{"formula": "O6 Sb2 Sr1", "sg": "P6_3/mcm, hexagonal", "xc": "r²SCAN", "formation energy from the elements [eV/atom]": -2.1}
{"formula": "Cu2 La2 O5", "sg": "C2/m, monoclinic", "xc": "r2SCAN+U", "formation energy from the elements [eV/atom]": -2.4}
{"formula": "Ni2RhGa3", "sg": "P4/mmm", "xc": "r²SCAN", "formation energy from the elements [eV/atom]": -0.5}
{"formula": "ordered TiIn0.5Al0.5", "sg": "P4/mmm, tetragonal", "xc": "r²SCAN", "formation energy from the elements [eV/atom]": -0.4}
{"formula": "C17H16BrNO3S", "sg": "P-1, triclinic", "xc": "r2SCAN+rVV10", "formation energy from the elements [eV/atom]": -0.1}
{"formula": "LiCuP3O9", "sg": "P212121", "xc": "r2SCAN+U", "formation energy from the elements [eV/atom]": -2.3}
{"formula": "Y4Mg3Mn2", "sg": "P2/m", "xc": "r²SCAN", "formation energy from the elements [eV/atom]": 0.0}
{"formula": "Cu6 Ga1 Pd12", "sg": "R-3, rhombohedral", "xc": "r²SCAN", "formation energy from the elements [eV/atom]": -0.2}